Simulation summary

An In atom (bonded to 5 O; 2.78 Å from the defect) at an O vacancy (charge +2; the missing O was bonded to 4 In; nearest metals In at 2.6 Å, In at 2.7 Å, In at 2.7 Å, In at 2.8 Å and Zn at 3.4 Å) in indium zinc oxide (amorphous, 1 In per 1 Zn) was studied in r²SCAN (remark: not checked against measurements; a learned potential made the glass; includes a lasting rearrangement of the glass; without the cell's charged background, about 0.2 eV higher per unit of positive charge; with the core hole its sign may differ), where its initial-state In 1s core-level binding energy shift relative to the In average in the defect-free film equals 0.35 eV and its ΔEB(In 1s, initial state) with respect to the same site in the defect-free cell equals -0.09 eV.

Within r²SCAN, an In atom (bonded to 6 O; to 5 O without the defect; 2.72 Å from the defect) at interstitial H (charge -1; as a hydroxyl; nearest metals Ga at 2.4 Å, In at 2.6 Å, In at 2.7 Å, In at 2.7 Å and In at 3.2 Å) in amorphous In-Ga-Zn oxide (In:Ga:Zn = 10:1:1) (remark: not checked against measurements; a learned potential made the glass; metals trap two of the electrons, and in HSE06 such forms are almost never as stable as charge +1; includes a lasting rearrangement of the glass; without the cell's charged background, about 0.2 eV higher per unit of positive charge; with the core hole its sign may differ) is found to have an initial-state In 1s core-level binding energy shift relative to the In average in the defect-free film of 0.02 eV and a ΔEB(In 1s, initial state) with respect to the same site in the defect-free cell of 0.14 eV.

Within r²SCAN, an In atom (bonded to 6 O; 3.60 Å from the defect) at an O vacancy holding one H (charge +1; as H on metal; the missing O was bonded to 3 In and 1 Ga; nearest metals In at 2.1 Å, In at 2.1 Å, Ga at 2.4 Å, In at 2.6 Å and In at 3.6 Å) in indium gallium oxide (amorphous, 3 In per 1 Ga) (remark: not checked against measurements; a learned potential made the glass; without the cell's charged background, about 0.2 eV higher per unit of positive charge; with the core hole its sign may differ) is found to have an initial-state In 1s core-level binding energy shift relative to the In average in the defect-free film of 0.03 eV and a ΔEB(In 1s, initial state) with respect to the same site in the defect-free cell of -0.02 eV.

Within r²SCAN, an In atom (bonded to 5 O; 3.74 Å from the defect) at an O vacancy (charge 0; the missing O was bonded to 3 In and 1 Zn; nearest metals In at 1.6 Å, Zn at 1.8 Å, In at 2.0 Å, In at 2.9 Å and In at 3.7 Å) in amorphous In-Zn oxide (In:Zn = 2:1) (remark: not checked against measurements; a learned potential made the glass; includes a lasting rearrangement of the glass; with the core hole its sign may differ) is found to have an initial-state In 1s core-level binding energy shift relative to the In average in the defect-free film of 0.50 eV and a ΔEB(In 1s, initial state) with respect to the same site in the defect-free cell of 0.59 eV.

An In atom (bonded to 5 O; 3.49 Å from the defect) at an O vacancy with one H 3.9 Å away (charge -1; as H on metal; the missing O was bonded to 2 In and 1 Zn; the metals nearest to the vacant site are Ga at 1.1 Å, Zn at 1.8 Å, Zn at 2.0 Å, In at 3.3 Å and Zn at 3.4 Å) in a-In–Ga–Zn–O with cation ratio In:Ga:Zn = 3:1:1 was studied in r²SCAN (remark: not checked against measurements; a learned potential made the glass; it may ionize in a larger cell; metals trap two of the electrons, and in HSE06 such forms are almost never as stable as charge +1; without the cell's charged background, about 0.2 eV higher per unit of positive charge; with the core hole its sign may differ), where its initial-state In 1s core-level binding energy shift relative to the In average in the defect-free film equals 0.06 eV and its ΔEB(In 1s, initial state) with respect to the same site in the defect-free cell equals -0.28 eV.

Within r²SCAN, an In atom (bonded to 6 O; 3.72 Å from the defect) at an O vacancy (charge +2; the missing O was bonded to 2 In and 2 Zn; nearest metals Zn at 1.8 Å, In at 2.6 Å, Zn at 2.6 Å, In at 2.7 Å and In at 3.4 Å) in amorphous In-Ga-Zn oxide (In:Ga:Zn = 2:1:3) (remark: not checked against measurements; a learned potential made the glass; includes a lasting rearrangement of the glass; without the cell's charged background, about 0.2 eV higher per unit of positive charge; with the core hole its sign may differ) is found to have an initial-state In 1s core-level binding energy shift relative to the In average in the defect-free film of -0.35 eV and a ΔEB(In 1s, initial state) with respect to the same site in the defect-free cell of -0.18 eV.

An In atom (bonded to 5 O; to 6 O without the defect; 3.35 Å from the defect) at an O vacancy holding one H (charge -1; as H on metal; the missing O was bonded to 2 In and 1 Ga; nearest metals Ga at 1.5 Å, In at 2.0 Å, In at 2.6 Å, In at 3.2 Å and Ga at 3.2 Å) in indium gallium oxide (amorphous, 2 In per 1 Ga) was studied in r²SCAN (remark: not checked against measurements; a learned potential made the glass; it may ionize in a larger cell; metals trap two of the electrons, and in HSE06 such forms are almost never as stable as charge +1; without the cell's charged background, about 0.2 eV higher per unit of positive charge; with the core hole its sign may differ), where its initial-state In 1s core-level binding energy shift relative to the In average in the defect-free film equals -0.29 eV and its ΔEB(In 1s, initial state) with respect to the same site in the defect-free cell equals 0.17 eV.

An In atom (bonded to 6 O and 1 H; to 6 O without the defect; 2.11 Å from the defect) at an O vacancy with one H 2.2 Å away (charge -1; as H on metal; the missing O was bonded to 2 Ga and 1 Zn; the metals nearest to the vacant site are Ga at 1.6 Å, Ga at 1.6 Å, Zn at 2.1 Å, Ga at 3.2 Å and Zn at 3.4 Å) in amorphous InGaZnO4 cooled from the melt at 3 K/ps was studied in r²SCAN (remark: not checked against measurements; a learned potential made the glass; metals trap two of the electrons, and in HSE06 such forms are almost never as stable as charge +1; without the cell's charged background, about 0.2 eV higher per unit of positive charge; with the core hole its sign may differ), where its initial-state In 1s core-level binding energy shift relative to the In average in the defect-free film equals 0.40 eV and its ΔEB(In 1s, initial state) with respect to the same site in the defect-free cell equals 0.16 eV.